Crystal & Symmetry & Functional & Formation energy [eV per atom] \\
\hline
PbIrF6 & R-3 & HSE & -1.95 \\